First-principles data

calcium scandium tin oxide CaSc2SnO6 (space group R-3) | SevenNet-l3i5 (machine-learned potential) | lowest zone-centre optic mode frequency (negative when imaginary) 142.4 cm-1
ordered AlP0.75As0.25 (space group Pm) | DFT-PBEsol | lowest zone-centre optic mode frequency (negative when imaginary) 79.86 cm-1 | relative permittivity εr (electronic contribution, averaged over directions) 8.714 | n_avg (long-wavelength limit, mean over directions) 2.952
ordered Si0.125Ge0.875 (space group P3m1) | DFT (LDA) | lowest zone-centre optic mode frequency (negative when imaginary) 49.52 cm-1
InGaN2 (space group P3m1), +2.4% uniaxial strain along [0001] | DFT-PBEsol | lowest zone-centre optic mode frequency (negative when imaginary) 105.6 cm-1
wurtzite GaAs (space group P63mc), +0.75% biaxial strain in the (0001) plane | Tersoff (force field) | lowest zone-centre optic mode frequency (negative when imaginary) 97.72 cm-1
GaAlPAs (space group R3m), +1% biaxial strain in the (11-20) plane | DFT-PBEsol | lowest zone-centre optic mode frequency (negative when imaginary) 81.52 cm-1
BaSiN2 (space group R3m), on the lattice of PbSiN2 | PBE+D3(BJ) | lowest zone-centre optic mode frequency (negative when imaginary) 103.7 cm-1
NbSi2CGe2 (space group P3m1) | PET-MAD-S 1.6 (machine-learned potential) | lowest zone-centre optic mode frequency (negative when imaginary) 29.77 cm-1
intermetallic Ir3Al (space group Pm-3m) | AM05 | lowest zone-centre optic mode frequency (negative when imaginary) 102.5 cm-1
AgBiSbI (space group R3m) | MACE-MPA-0+D3(BJ) (machine-learned potential) | lowest zone-centre optic mode frequency (negative when imaginary) 31.59 cm-1
Li2NaPb (space group Fm-3m) | DFT-PBEsol | lowest zone-centre optic mode frequency (negative when imaginary) 132.8 cm-1
KLiH2S2 (space group P-4m2), at 4 GPa | DFT-PBEsol | lowest zone-centre optic mode frequency (negative when imaginary) -315.5 cm-1
AgAu2 (space group Immm), -1.5% biaxial strain in the (001) plane | DFT (LDA) | lowest zone-centre optic mode frequency (negative when imaginary) 73.96 cm-1
InGaPSb (space group Pmm2) | DFT-PBE | lowest zone-centre optic mode frequency (negative when imaginary) 54.93 cm-1
anti-CdCl2-type Cs2O, -3.6% biaxial strain in the (0001) plane, other dimensions held | DFT-PBEsol | lowest zone-centre optic mode frequency (negative when imaginary) 52.28 cm-1 | relative permittivity εr (electronic contribution, averaged over directions) 4.852 | n_avg (long-wavelength limit, mean over directions) 2.203
BN (space group P-6m2), -1.5% uniaxial strain along [11-20] | GFN1-xTB (tight binding) | lowest zone-centre optic mode frequency (negative when imaginary) 10.89 cm-1
HfNbSiGe (space group Pmm2) | PET-OMAD-S (machine-learned potential) | lowest zone-centre optic mode frequency (negative when imaginary) 39.20 cm-1
intermetallic Ti2IrCu (space group P2_1/m) | PET-OMat-S (machine-learned potential) | lowest zone-centre optic mode frequency (negative when imaginary) 71.42 cm-1
Si (space group I-43m) | DFT-PBE | lowest zone-centre optic mode frequency (negative when imaginary) 117.7 cm-1 | relative permittivity εr (electronic contribution, averaged over directions) 12.03 [expt.: Si (Fd-3m): electronic permittivity = 11.7 (from n squared)]
In4Te2SeS (space group P3m1) | PET-OMat-S+D3(BJ) (machine-learned potential) | lowest zone-centre optic mode frequency (negative when imaginary) 17.34 cm-1
wurtzite GaSb (space group P63mc) | DFT (LDA) | lowest zone-centre optic mode frequency (negative when imaginary) 37.35 cm-1
CsKNO8Cl (space group I-4m2) | SevenNet-0 (machine-learned potential) | lowest zone-centre optic mode frequency (negative when imaginary) 12.07 cm-1
sodium indium fluoride Na3InF6 (space group Fm-3m), at 10 GPa | MACE-MPA-0+D3(BJ) (machine-learned potential) | lowest zone-centre optic mode frequency (negative when imaginary) -185.9 cm-1
TiNiCu2Al8 (space group P422) | SevenNet-0 (machine-learned potential) (remark: doubtful: it relaxed to a cell whose proportions differ from the given one's by over 8%) | lowest zone-centre optic mode frequency (negative when imaginary) -34.87 cm-1
calcium zinc silicide Ca2Zn3Si (space group R-3m) | PET-OMAD-S (machine-learned potential) | lowest zone-centre optic mode frequency (negative when imaginary) 100.5 cm-1
MgSiN2 (space group P3m1) | DFT-PBEsol | lowest zone-centre optic mode frequency (negative when imaginary) 202.2 cm-1
intermetallic Pd2AuBi (space group Fm-3m) | DFT-PBEsol | lowest zone-centre optic mode frequency (negative when imaginary) 100.8 cm-1
trigonal Se, +1.6% biaxial strain in the (10-10) plane | PBEsol+D3(BJ) | lowest zone-centre optic mode frequency (negative when imaginary) 123.8 cm-1
WSeTe, sheet, +1.5% uniaxial strain along a shortest lattice vector | Stillinger-Weber (force field) | lowest zone-centre optic mode frequency (negative when imaginary) 130.5 cm-1
CV2 (space group P-3m1), +2.25% biaxial strain in the (0001) plane, other dimensions held | MACE-MPA-0 (machine-learned potential) | lowest zone-centre optic mode frequency (negative when imaginary) 183.5 cm-1
wurtzite MgO, -3% biaxial strain in the (11-20) plane | vdW-DF | lowest zone-centre optic mode frequency (negative when imaginary) 193.2 cm-1
intermetallic BaGa2Al2 (space group C2/m) | SevenNet-l3i5 (machine-learned potential) | lowest zone-centre optic mode frequency (negative when imaginary) 42.91 cm-1